First-principles data

With HSE06 on r2SCAN+rVV10 geometries, we obtain for the 180° domain boundary on (31-40) in wurtzite MgTe (stepped IDB* (a kink each 3½ cells), propagating through movement of those kinks, under -3% c-plane biaxial strain) (remark: not checked against measurements; small changes of the gap are unreliable) a calculated band gap Eg (of a single domain, on the supercell's k-mesh) of 3.27 eV, a calculated band gap Eg (with the walls, on the supercell's k-mesh) of 3.31 eV, a valence band edge relative to the single-domain value of 0.00 eV and a CBO relative to a single domain of 0.04 eV.
With rev-vdW-DF2, we obtain for SiCl2OCH(CH2N(CH3)2)(CH3) on NiSi(111) with mixed Ni–Si termination a shortest N-Si distance (adsorbate N, surface Si) of 2.09 angstrom, a shortest Si-Ni distance (adsorbate Si, surface Ni) of 2.25 angstrom, an intra-adsorbate C–C bond length of 1.52 angstrom, a longest C-N bond length in the adsorbate of 1.51 angstrom, a d(C–O) in the adsorbate of 1.43 angstrom and a d(O–Si) in the adsorbate of 1.68 angstrom.